First-principles data

## interstitial O at the asymmetric Σ51 (1 -4 0)/(-10 -2 7) GB (48.9°) in bcc Mo, site ranked 36 of 121 by stability with a machine-learned interatomic potential (1 = most stable), 0.81 solute atoms/nm²
DFT (r2SCAN) results
remark: not checked against measurements
E$_{seg}$ relative to the most stable site in bulk Mo (negative if bound): -1.96 eV